DFT (PBE) run on corundum-type O3Ti2 (space group R-3c, No. 167) finished: heat of formation = -2.96 eV atom⁻¹ [experimental value: formation enthalpy -1518 kJ/mol (298 K)]
DFT (LDA) run on In3AlGaAs5 (space group Cm) (remark: doubtful: it includes the strain energy of another functional's geometry) finished: heat of formation = -0.27 eV atom⁻¹
DFT (PBE) run on Ge2Hf (space group Cmcm, No. 63) (remark: doubtful: it includes the strain energy of another functional's geometry) finished: heat of formation = -0.46 eV atom⁻¹
DFT (r2SCAN) run on Ba3O2Pb2Sr3 (space group P-4m2, No. 115) (remark: doubtful: it includes the strain energy of another functional's geometry) finished: heat of formation = -1.59 eV atom⁻¹
RPBE run on RhPt (space group P4/mmm) (remark: doubtful: it includes the strain energy of another functional's geometry) finished: heat of formation = 0.04 eV atom⁻¹
MACE-MPA-0 (machine-learned potential) run on CdInGaSe4 (space group P222) finished: heat of formation = -0.60 eV atom⁻¹
DFT (PBE) run on Ge2HfRu2Sr (space group Pmn2_1, No. 31) finished: heat of formation = -0.36 eV atom⁻¹
DFT (PBEsol) run on Co2Fe3Ni (space group P4/mmm, No. 123) (remark: doubtful: it includes the strain energy of another functional's geometry) finished: heat of formation = 0.01 eV atom⁻¹
PET-OMat-S (machine-learned potential) run on SiTe6Ti2 (space group C2/m, No. 12) finished: heat of formation = -0.46 eV atom⁻¹
PET-MAD-S 1.6 (machine-learned potential) run on ZrTaC2 (space group P4/mmm) finished: heat of formation = -0.88 eV atom⁻¹
PBE+D4 run on BiO4Sb (space group Cmmm, No. 65) (remark: doubtful: it includes the strain energy of another functional's geometry) finished: heat of formation = -1.15 eV atom⁻¹
DFT (PBEsol) run on C3NTa2W2 (space group Fmm2, No. 42) finished: heat of formation = -0.51 eV atom⁻¹
DFT (LDA) run on Na3In (space group I4/mmm) (remark: doubtful: it includes the strain energy of another functional's geometry) finished: heat of formation = -0.06 eV atom⁻¹
DFT (PBE) run on Hf2O8TiZr (space group I-42m, No. 121) finished: heat of formation = -3.37 eV atom⁻¹
DFT (PBEsol) run on Ge7Sb4Sn (space group P2, No. 3) finished: heat of formation = 0.16 eV atom⁻¹
DFT (PBE) run on ReS6Se2W3 (space group P3m1, No. 156) (remark: doubtful: it includes the strain energy of another functional's geometry) finished: heat of formation = -0.59 eV atom⁻¹